DFT results

Compound & Space group & Theory & Result \\
\hline
rhombohedral MnHf$_4$(PO$_4$)$_6$ & R$\bar{3}$, No. 148 & r²SCAN+U & mean onsite force constant of the manganese atoms 84 N/m; mean onsite force constant of the hafnium atoms 433 N/m; mean onsite force constant of the phosphorus atoms 1030 N/m; mean onsite force constant of the oxygen atoms 361 N/m \\
La3Ni2B2N3 & I4/mmm & r2SCAN & mean onsite force constant of the lanthanum atoms 149 N/m; mean onsite force constant of the nickel atoms 138 N/m; mean onsite force constant of the boron atoms 216 N/m; mean onsite force constant of the nitrogen atoms 160 N/m \\
monoclinic CaNi$_3$(P$_2$O$_7$)$_2$ & P2$_1$/c, No. 14 & r²SCAN+U & mean onsite force constant of the calcium atoms 79 N/m; mean onsite force constant of the nickel atoms 186 N/m; mean onsite force constant of the phosphorus atoms 1026 N/m; mean onsite force constant of the oxygen atoms 369 N/m \\
monoclinic NiP$_2$S$_6$ & C2, No. 5 & r²SCAN+rVV10 & mean onsite force constant of the nickel atoms 192 N/m; mean onsite force constant of the phosphorus atoms 370 N/m; mean onsite force constant of the sulfur atoms 151 N/m \\
rhombohedral SrHf$_4$(PO$_4$)$_6$ & R$\bar{3}$, No. 148 & r2SCAN & mean onsite force constant of the strontium atoms 82 N/m; mean onsite force constant of the hafnium atoms 424 N/m; mean onsite force constant of the phosphorus atoms 1031 N/m; mean onsite force constant of the oxygen atoms 359 N/m \\
cubic hafnium vanadate & Pa$\bar{3}$, No. 205 & r2SCAN & mean onsite force constant of the hafnium atoms 328 N/m; mean onsite force constant of the vanadium atoms 803 N/m; mean onsite force constant of the oxygen atoms 251 N/m \\
tetragonal ThFeAsN & P4/nmm, No. 129 & r2SCAN & mean onsite force constant of the thorium atoms 256 N/m; mean onsite force constant of the iron atoms 123 N/m; mean onsite force constant of the arsenic atoms 130 N/m; mean onsite force constant of the nitrogen atoms 193 N/m \\
matlockite-type barium bromide fluoride & - & r²SCAN+rVV10 & mean onsite force constant of the barium atoms 95 N/m; mean onsite force constant of the bromine atoms 46 N/m; mean onsite force constant of the fluorine atoms 60 N/m \\
trigonal SrZnAsO & P$\bar{3}$m1, No. 164 & r2SCAN & mean onsite force constant of the strontium atoms 129 N/m; mean onsite force constant of the zinc atoms 105 N/m; mean onsite force constant of the arsenic atoms 146 N/m; mean onsite force constant of the oxygen atoms 113 N/m \\
Tb3Mn2C6 & P63/m & r2SCAN & mean onsite force constant of the terbium atoms 156 N/m; mean onsite force constant of the manganese atoms 279 N/m; mean onsite force constant of the carbon atoms 336 N/m \\
cubic TiMnIrSn & F$\bar{4}$3m, No. 216 & r2SCAN & mean onsite force constant of the titanium atoms 121 N/m; mean onsite force constant of the manganese atoms 96 N/m; mean onsite force constant of the iridium atoms 121 N/m; mean onsite force constant of the tin atoms 183 N/m \\
LaGa3(BO3)4 & R32 & r2SCAN & mean onsite force constant of the lanthanum atoms 218 N/m; mean onsite force constant of the gallium atoms 270 N/m; mean onsite force constant of the boron atoms 617 N/m; mean onsite force constant of the oxygen atoms 347 N/m \\
triclinic SrVO$_3$ & P$\bar{1}$, No. 2 & r²SCAN+U & mean onsite force constant of the strontium atoms 97 N/m; mean onsite force constant of the vanadium atoms 516 N/m; mean onsite force constant of the oxygen atoms 209 N/m \\
orthorhombic RuIr$_3$O$_8$ & Immm, No. 71 & r2SCAN & mean onsite force constant of the ruthenium atoms 523 N/m; mean onsite force constant of the iridium atoms 660 N/m; mean onsite force constant of the oxygen atoms 305 N/m \\
Mg6Ni16Si7 & Fm-3m & r2SCAN & mean onsite force constant of the magnesium atoms 94 N/m; mean onsite force constant of the nickel atoms 153 N/m; mean onsite force constant of the silicon atoms 182 N/m \\
cubic MnGa$_4$ & Im$\bar{3}$m, No. 229 & r2SCAN & mean onsite force constant of the manganese atoms 266 N/m; mean onsite force constant of the gallium atoms 109 N/m \\